First-principles data

RbCsPdC2 in P3m1; DFT (PBEsol) (remark: doubtful); hole mass (harmonic mean over directions) 0.589 m_e
TiRhAs in F-43m; HLE17; hole mass (harmonic mean over directions) 0.657 m_e
Cu2MgSiO4 in C2/m; DFT (r2SCAN) (remark: doubtful: two programs disagree under PBEsol); hole mass (harmonic mean over directions) 3.367 m_e
RbPCl6 in C2/m; DFT (PBEsol); hole mass (harmonic mean over directions) 1.454 m_e; shear modulus (Hill average) 3.08 GPa; Young's modulus (Hill average) 8.20 GPa; Poisson's ratio (Hill average) 0.330; longitudinal speed of sound in a polycrystal 2.244 km/s
Hf2PtS2Se4 in P3m1; GAM; hole mass (harmonic mean over directions) 0.371 m_e
Ca2CdSO6 in R-3; DFT-LDA; hole mass (harmonic mean over directions) 2.286 m_e
ordered LiSn0.5Ge0.5Se2 in Cm; DFT (PBEsol) (remark: doubtful); hole mass (harmonic mean over directions) 0.442 m_e
Li2SiS3 in Cc; hybrid DFT (HSE06) (remark: doubtful); hole mass (harmonic mean over directions) 2.101 m_e
SrZrAs2O8 in C2/m; DFT (r2SCAN) (remark: doubtful); hole mass (harmonic mean over directions) 4.589 m_e
MgBeZn2S4 in R3m; DFT (PBEsol); hole mass (harmonic mean over directions) 0.522 m_e; shear modulus (Hill average) 30.60 GPa; Young's modulus (Hill average) 80.81 GPa; elastic constant C11 121.2 GPa; elastic constant C12 52.25 GPa
BaRa2PbF8 in P4/mmm; WC; hole mass (harmonic mean over directions) 3.808 m_e
B2SiGe3P2 in C2; DFT (PBEsol); hole mass (harmonic mean over directions) 0.239 m_e; shear modulus (Hill average) 85.36 GPa; Young's modulus (Hill average) 203.8 GPa; highest zone-centre vibration of the computed cell 727.2 cm⁻¹; energy of mixing from BSi2P and BGe2P in the I-42d structure 1.297 meV/atom; Poisson's ratio (Hill average) 0.194
CuHg2GaSe3S in Cm; HISS+SOC; hole mass (harmonic mean over directions) 0.214 m_e
Ba2CaSrTaNbO9 in P3m1; N12 (remark: doubtful); hole mass (harmonic mean over directions) 2.109 m_e
MgLiAgTiSe4 in I-4; DFT (PBEsol); hole mass (harmonic mean over directions) 1.126 m_e; shear modulus (Hill average) 9.71 GPa; Young's modulus (Hill average) 27.05 GPa; elastic constant C11 53.29 GPa; elastic constant C12 36.51 GPa; elastic constant C13 36.99 GPa
ordered Sr0.75Ca0.25Se in Pm-3m; DFT (PBEsol); hole mass (harmonic mean over directions) 0.392 m_e; shear modulus (Hill average) 30.30 GPa; Young's modulus (Hill average) 74.81 GPa; highest zone-centre vibration of the computed cell 160.9 cm⁻¹; energy of mixing from SrSe and CaSe in the Fm-3m structure 18.01 meV/atom; Poisson's ratio (Hill average) 0.235
BiSbIn2O6 in R3; DFT (PBEsol); hole mass (harmonic mean over directions) 2.063 m_e; shear modulus (Hill average) 24.99 GPa; Young's modulus (Hill average) 66.67 GPa; highest zone-centre vibration of the computed cell 609.9 cm⁻¹; energy of mixing from BiInO3 and SbInO3 in the R3c structure 9.258 meV/atom; Poisson's ratio (Hill average) 0.334
HfSiS4 in I41/amd; DFT (PBEsol); hole mass (harmonic mean over directions) 0.951 m_e; shear modulus (Hill average) 45.41 GPa; Young's modulus (Hill average) 117.3 GPa; elastic constant C11 158.8 GPa; elastic constant C12 31.50 GPa
SnPtS4 in P-3m1; DFT-LDA; hole mass (harmonic mean over directions) 1.179 m_e
LiCo2GaO4 in I-42m; HISS (remark: not the ground state); hole mass (harmonic mean over directions) 1.193 m_e; largest spin moment on one atom 2.617 μB
AgCdIrH6 in F-43m; LDA (VWN); hole mass (harmonic mean over directions) 0.840 m_e
GeCd2Zn3O6 in R3; DFT (PBEsol); hole mass (harmonic mean over directions) 0.698 m_e
ordered AgGa0.5Al0.5O2 in I-4; DFT (PBEsol) (remark: doubtful: the gap is so narrow that the bands may be inverted); hole mass (harmonic mean over directions) 2.502 m_e
Sr2H3F in Pn-3m; DFT (r2SCAN); hole mass (harmonic mean over directions) 0.460 m_e; shear modulus (Hill average) 29.57 GPa; Young's modulus (Hill average) 73.00 GPa; highest zone-centre vibration of the computed cell 1009 cm⁻¹; energy of mixing from SrF2 and SrH2 in the Fm-3m structure -1.178 meV/atom; Poisson's ratio (Hill average) 0.234
ordered Mg0.5Zn0.5Te0.25S0.75 in Cm; hybrid DFT (HSE06) (remark: doubtful); hole mass (harmonic mean over directions) 0.552 m_e
BiNbO4 (bismuth niobate) in I41/a; DFT (PBEsol); hole mass (harmonic mean over directions) 1.259 m_e
LiKSTe4 in I-4; MS-B86bl; hole mass (harmonic mean over directions) 1.581 m_e
PbSiS4 in I-4; AM05; hole mass (harmonic mean over directions) 0.746 m_e
Al7P5As2 in R3m; DFT (PBEsol); hole mass (harmonic mean over directions) 0.394 m_e; shear modulus (Hill average) 43.83 GPa; Young's modulus (Hill average) 111.7 GPa; elastic constant C11 149.5 GPa; elastic constant C12 53.53 GPa
ordered BaAl0.5Ga1.5O4 in P1; DFT (r2SCAN) (remark: doubtful); hole mass (harmonic mean over directions) 4.137 m_e
Ba4N2HCl in R-3m; optPBE-vdW; hole mass (harmonic mean over directions) 1.661 m_e
BaSrCdF6 in Imm2; GAM; hole mass (harmonic mean over directions) 4.155 m_e